rock-salt GaN co-doped with 16.7 at.% Be and 16.7 at.% Zr (cation basis), stress-free, one quasi-random Ga32Be8Zr8N48 cell; HSE06 on r²SCAN+rVV10 geometries (remark: this method missed its lab check); calculated band gap (counting any defect levels) 3.27 eV
monoclinic (P21/c) Hf0.5Zr0.5O2 with uncompensated vacancies on 1.56% of the O sites, clamped to the polar phase's (001) plane at 0% biaxial strain, in its own lowest orientation, one quasi-random Hf16Zr16O63 cell; DFT (LDA) (remark: not checked against measurements); calculated band gap (counting any defect levels) 1.26 eV
Hf<sub>0.5</sub>Zr<sub>0.5</sub>O<sub>2</sub> in space group Pca2₁ (No. 29), (011) film at +2% biaxial strain, one quasi-random Hf16Zr16O64 cell, uniform polarization reversal through the tetragonal structure; HSE06 on r²SCAN+rVV10 geometries (remark: the tetragonal structure is distorted); calculated band gap (at the transition state) 5.98 eV
polar orthorhombic (Pca21) HfO<sub>2</sub> with Mg on 6.25% of the cation sites and compensating vacancies on 3.12% of the O sites, (001) film at -2% biaxial strain, one quasi-random Hf30Mg2O62 cell; DFT (PBEsol) (remark: not checked against measurements); calculated band gap (counting any defect levels) 3.86 eV
rock-salt AlN co-doped with 12.5 at.% Li and 12.5 at.% V (cation basis), stress-free, one quasi-random Al36Li6V6N48 cell; DFT (r2SCAN) (remark: the same calculation in HSE06 missed its lab check); calculated band gap (counting any defect levels) 0.62 eV
6.25 cat.% Gd + 3.12 cat.% Ti co-doped tetragonal Hf<sub>0.5</sub>Zr<sub>0.5</sub>O<sub>2</sub> (P42/nmc) with compensating O vacancies on 1.56% of O sites, stress-free, one quasi-random Zr15Hf14Gd2TiO63 cell; DFT (LDA) (remark: not checked against measurements; 4f levels left out); calculated band gap (counting any defect levels) 3.55 eV
bilayer of SnSSe (S-Sn-Se from the bottom) on ZrS<sub>2</sub> in AbC AcB stacking, sites lettered from the bottom, anions in capitals, strained to a common lattice; HSE06 on r²SCAN+rVV10 geometries (remark: not checked against measurements); calculated band gap 1.65 eV
Y,Ti-codoped polar orthorhombic (Pca2_1) HfO<sub>2</sub> with Y on 12.5% and Ti on 6.25% of the cation sites and compensating vacancies on 3.12% of the O sites, stress-free, one quasi-random Hf26Y4Ti2O62 cell, uniform polarization reversal with the polar and spacer layers swapping roles; HSE06 on r²SCAN+rVV10 geometries (remark: the polar phase is strongly distorted); calculated band gap (at the transition state) 4.62 eV
polar orthorhombic (Pca21) ZrO<sub>2</sub> with Ba on 6.25% of the cation sites and compensating vacancies on 3.12% of the O sites, (001) film at -2% biaxial strain, one quasi-random Zr30Ba2O62 cell, lowest unconstrained path found for polarization reversal in 32 formula units; HSE06 on r²SCAN+rVV10 geometries; calculated band gap (at the transition state) 5.15 eV
Sn:HfO<sub>2</sub> in the antipolar Pbca phase, 6.25 cation% Sn, clamped to the polar phase's (111) plane at -2% biaxial strain, in its own lowest orientation, one quasi-random Hf30Sn2O64 cell; DFT (LDA) (remark: not checked against measurements); calculated band gap (counting any defect levels) 4.03 eV
layered hexagonal AlN co-doped with 8.33 cat% Zn and 8.33 cat% Zr, held flat, clamped to the wurtzite phase's (0001) plane at +2% biaxial strain, one quasi-random Al40Zn4Zr4N48 cell; HSE06 on r²SCAN+rVV10 geometries (remark: this method missed its lab check); calculated band gap (counting any defect levels) 2.95 eV
wurtzite AlN with Si on 6.25% of the cation sites and compensating vacancies on 2.08% of the cation sites, (0001) film at -2% biaxial strain, one quasi-random Al44Si3N48 cell, lowest unconstrained path found for polarization reversal in 48 formula units; HSE06 on r²SCAN+rVV10 geometries; calculated band gap (at the transition state) 4.25 eV
layered hexagonal AlN co-doped with 8.33 cat% Sr and 8.33 cat% Si, held flat, stress-free, one quasi-random Al40Sr4Si4N48 cell; HSE06 on r²SCAN+rVV10 geometries (remark: this method missed its lab check); calculated band gap (counting any defect levels) 3.85 eV
a 4-layer stack of GaSe in AbbA CaaC AccA CbbC stacking, sites lettered from the bottom, anions in capitals; rev-vdW-DF2 with spin-orbit coupling (remark: not checked against measurements); calculated band gap 1.02 eV
tetragonal (P42/nmc) ZrO2 with Ca on 3.12% of the cation sites and W on 3.12% of the cation sites, stress-free, one quasi-random Zr30CaWO64 cell; r²SCAN+rVV10 (remark: not checked against measurements); calculated band gap (counting any defect levels) 3.27 eV
rock-salt GaN co-doped with 12.5 at.% Li and 25 at.% Hf (cation basis), stress-free, one quasi-random Ga30Hf12Li6N48 cell; HSE06 on r²SCAN+rVV10 geometries (remark: this method missed its lab check); calculated band gap (counting any defect levels) 2.72 eV